Computed values

epsilon-Fe, +3.6% shear strain between [11-20] and [1-100] by DFT-HSE06 → average DOS within approximately ±0.2 eV of the Fermi level 0.823 states/eV per atom, average band velocity magnitude at E_F 5.131 10⁵ m/s, energy relative to the unstrained structure 9.705 meV per atom, τ 8.413 GPa
monoclinic Sn4Cu2La3 (No. 12), -1% biaxial strain in the (100) plane by r2SCAN+SOC → average DOS within approximately ±0.2 eV of the Fermi level 0.429 states/eV per atom
Pd3Cu2AgIn2 (R3m), on the lattice of Pd3Au2AgIn2 by DFT-r2SCAN → average DOS within approximately ±0.2 eV of the Fermi level 0.373 states/eV per atom
orthorhombic Ga3Co4Mn (No. 47), +0.8% biaxial strain in the (100) plane by N12 → average DOS within approximately ±0.2 eV of the Fermi level 0.542 states/eV per atom, spin polarization around the Fermi energy 39.40 %, largest local magnetic moment (spin contribution) 2.925 μ_B